Computed values

formula  space group  theory  work function [eV]
HfCuSiAs(103) surface  P4/nmm  r2SCAN meta-GGA  4.33